Calculated properties

AlZnPdZr (F-43m)
functional: r²SCAN
plasma frequency: 5.19 eV
rms Fermi velocity: 7.32 ×10⁵ m/s
resistivity times mean free path: 13.4 ×10⁻¹⁶ Ω m²

Ho5Sb3 (P6_3/mcm)
functional: r²SCAN+rVV10
plasma frequency: 2.70 eV
rms Fermi velocity: 3.32 ×10⁵ m/s
resistivity times mean free path: 24.6 ×10⁻¹⁶ Ω m²
lowest plasma frequency: 2.26 eV
highest plasma frequency: 3.42 eV
resistivity times mean free path along best axis: 16.6 ×10⁻¹⁶ Ω m²

KAu2O4 (I41/a)
functional: r²SCAN
plasma frequency: 1.74 eV
rms Fermi velocity: 2.36 ×10⁵ m/s
resistivity times mean free path: 39.5 ×10⁻¹⁶ Ω m²
lowest plasma frequency: 1.44 eV
highest plasma frequency: 2.23 eV
resistivity times mean free path along best axis: 25.0 ×10⁻¹⁶ Ω m²

Ga8Co4Sc (I4/mmm)
functional: r²SCAN
plasma frequency: 2.83 eV
rms Fermi velocity: 2.66 ×10⁵ m/s
resistivity times mean free path: 18.4 ×10⁻¹⁶ Ω m²
lowest plasma frequency: 2.71 eV
highest plasma frequency: 2.89 eV
resistivity times mean free path along best axis: 18.0 ×10⁻¹⁶ Ω m²